Calculated properties

We ran r2SCAN on Mg2 O1 S3 Sn1 (Cm) and found that its mean distance between the tin site and the 2 closest atoms is 2.189 Å.